compound	symmetry	theory	remark	result
tetragonal La₂RuGa₁₂	P4/nbm	r2SCAN meta-GGA	-	4s-projected electron count per Ga site in the occupied bands 1.0; EF-referenced center of mass of the occupied Ga 4s partial DOS -6.56 eV; 4p-projected electron count per Ga site in the occupied bands 2.0; EF-referenced center of mass of the occupied Ga 4p partial DOS -3.46 eV
tetragonal Mg₂ZnGa	P4/mmm	r2SCAN meta-GGA	-	L* (CIELAB colour) 90; redness (a*) 14; b* (CIELAB color) 6; chroma C* 15
monoclinic sodium iridate	C2/m	r2SCAN meta-GGA	-	cohesive energy including spin-orbit coupling 4.24 eV atom⁻¹
rhombohedral MgSb₂Te₄	R3̄m	r2SCAN+rVV10	-	conduction-band effective mass 0.22 m_e
orthorhombic LaSc₃	Imm2	r2SCAN meta-GGA	-	EFG Vzz (La) -6.93 ×10²¹ V/m²; (Vxx − Vyy)/Vzz at the La site 0.94; unsigned quadrupole coupling constant (QCC) of La 34.5 MHz; highest La NQR frequency 6.70 MHz
monoclinic Au₂InSnBi	C2/m	r2SCAN+rVV10	-	EFG Vzz (Bi) 10.5 ×10²¹ V/m²; (Vxx − Vyy)/Vzz at the Bi site 0.63; unsigned quadrupole coupling constant (QCC) of Bi 107 MHz; highest Bi NQR frequency 17.3 MHz
orthorhombic Nb₁₂Pt₃In	Pmmm	r2SCAN meta-GGA	-	width of the photon-energy range with hyperbolic dispersion 0.00 eV; absorptive part ε2 of the interband dielectric function averaged from 800 to 2500 nm 71
tetragonal CaPbCu₂F₈	I4̄	r2SCAN shifted to the HSE06 gap	-	direct-transition absorption onset at α = 1 × 10⁴ cm⁻¹ 4.21 eV; calculated absorption edge offset above Eg 0.09 eV; direct-transition absorption onset at α = 10 × 10⁴ cm⁻¹ 4.51 eV; coefficient of direct absorption for 589 nm light 0.00 per μm; photovoltaic efficiency limit of a 0.5 μm film from direct optical transitions 0.0 %
tetragonal Rb₂MnSnO₄	I4̄	r2SCAN+U	-	average QTAIM atomic volume of Rb 25.1 Å3; average QTAIM atomic volume of Mn 13.0 Å3; average QTAIM atomic volume of Sn 13.9 Å3; average QTAIM atomic volume of O 18.0 Å3
monoclinic Ag₂ZnSnTeS₃	Cm	r2SCAN+rVV10	-	b-axis hole effective mass 0.29 m_e; effective hole mass along a direction tilted 7° from the normal to the a–b plane 2.2 m_e; valence-band hole effective mass at an angle of 7° to a 19 m_e
monoclinic Y₄ZnSeS₂	P2/m	r2SCAN meta-GGA	-	ε2^inter(3 eV) 5.2; ε2^inter(5 eV) 4.8
monoclinic Li₄RuTcO₆	C2	r2SCAN meta-GGA	-	calculated VBM–CBM gap 0.60 eV
MoIr2	Pnma	r2SCAN meta-GGA	-	N_4d(EF) of Mo in states/(eV·Mo atom) 0.41; N_5d(EF) of Ir in states/(eV·Ir atom) 0.32
C22H30N4O2	P-1	HSE06 hybrid DFT	-	calculated minimum direct band gap 2.45 eV; bandgap calculated with spin–orbit coupling (SOC) 2.44 eV
tetragonal RbLiCdTe₂	I4̄m2	HSE06 hybrid DFT	-	calculated VBM–CBM gap 2.28 eV
monoclinic C₃H₁₈ClLaNO₁₃P₃	Cc	r2SCAN+rVV10	-	average partial charge on chlorine by Bader partitioning -0.73 e
tetragonal HfAu	P4/nmm	r2SCAN meta-GGA	metallic, and in good metals electrons carry most of the heat	electronic thermal conductivity κe at 300 K estimated using the Wiedemann-Franz law 46 W/m-K; bulk modulus divided by modulus of rigidity 2.28; longitudinal sound velocity vL 3.87 km s⁻¹; speed of sound (transverse waves) 2.03 km s⁻¹; mean sound speed 2.28 km s⁻¹; TD 253 K; minimum lattice thermal conductivity 0.61 W/m-K
monoclinic Ag₅SbTe₄	C2/m	r2SCAN+rVV10	-	stiffness matrix element C44 15.5 GPa; stiffness matrix element C55 18.8 GPa; stiffness matrix element C66 17.2 GPa; stiffness matrix element C15 -11.2 GPa; stiffness matrix element C25 -9.9 GPa; stiffness matrix element C35 -1.2 GPa
rhombohedral Na₄Tb₃PuS₈	R3̄m	r2SCAN shifted to the HSE06 gap	-	refractive index in the long-wavelength limit 2.14; electronic contribution to the dielectric constant 4.56; refractive index at a wavelength of 589 nm 2.22; birefringence Δn at long wavelengths 0.140; birefringence value (Δn) at λ = 589 nm 0.176; direct-transition absorption onset at α = 1 × 10⁴ cm⁻¹ 2.95 eV
tetragonal Y₂AuAl₈	P4/mmm	r2SCAN meta-GGA	-	EFG Vzz (Y) 0.66 ×10²¹ V/m²; (Vxx − Vyy)/Vzz at the Y site 0.00
triclinic HgAuO₂	P1̄	r2SCAN meta-GGA	-	r2SCAN-calculated gap in the absence of spin-orbit effects 0.56 eV
tetragonal Sr₂CuO₂Br₂	I4/mmm	r2SCAN meta-GGA	-	mean combined spin moment of each Cu atom and the polarization it induces 0.63 μ_B
hexagonal LuAuIn	P6̄2m	r2SCAN meta-GGA	-	N(EF) 0.30 per eV per atom
SrCu4F12	Im-3	r2SCAN meta-GGA	-	N_4d(EF) of Sr in states/(eV·Sr atom) 0.001; N_3d(EF) of Cu in states/(eV·Cu atom) 0.22; N_2p(EF) of F in states/(eV·F atom) 0.035
orthorhombic CuNbS₃	Pnma	r2SCAN meta-GGA	-	EFG Vzz (Cu) 3.13 ×10²¹ V/m²; (Vxx − Vyy)/Vzz at the Cu site 0.72; unsigned quadrupole coupling constant (QCC) of Cu 16.7 MHz; highest Cu NQR frequency 9.02 MHz; EFG Vzz (Nb) -3.75 ×10²¹ V/m²; (Vxx − Vyy)/Vzz at the Nb site 0.37
monoclinic Y₆SnGe₂Se₃	C2/m	r2SCAN+rVV10	-	ε2^inter(0.5 eV) 19; ε2^inter(0.75 eV) 13; ε2^inter(1 eV) 13; ε2^inter(1.25 eV) 14; ε2^inter(1.5 eV) 12; ε2^inter(2 eV) 9.4
orthorhombic LaNi₂Zn	Pmmn	r2SCAN meta-GGA	-	400–700 nm absorption cross section per volume of a sphere in water in the small-particle limit 17 μm²/μm³; 700–1350 nm absorption cross section per volume of a sphere in water in the small-particle limit 4.4 μm²/μm³
Sr8In2Sn	C2/m	r2SCAN meta-GGA	-	product of resistivity and electron mean free path along the least favourable axis 90.7 ×10⁻¹⁶ Ω m²; current spin polarization 86 %
rhombohedral Mo₂Fe₃Ge	R3̄m	r2SCAN meta-GGA	-	unscreened Drude plasma energy 3.80 eV; lowest principal unscreened plasma frequency 3.39 eV; ħω of the lowest plasmon 20.96 eV; total solar absorptance of an opaque surface 40 %; visible transmittance T_vis at a film thickness of 10 nm 17 %; width of the photon-energy range with hyperbolic dispersion 0.00 eV
Sc3InP	Pm-3m	r2SCAN meta-GGA	-	average partial charge on scandium by Bader partitioning 1.46 e; average partial charge on indium by Bader partitioning -1.89 e; average partial charge on phosphorus by Bader partitioning -2.49 e
tetragonal ScNi₉Al₂	P4/mmm	r2SCAN meta-GGA	-	shear modulus 93.0 GPa; Young's modulus of elasticity 239 GPa; Poisson's ratio 0.29; theoretical density 7.60 g/cm³; hydrostatic bulk modulus 187 GPa; elastic anisotropy index Aᵁ 0.96
tetragonal MnZn₂Ga	I4/mmm	r2SCAN meta-GGA	-	400–700 nm absorption cross section per volume of a sphere in water in the small-particle limit 11 μm²/μm³; 700–1350 nm absorption cross section per volume of a sphere in water in the small-particle limit 5.6 μm²/μm³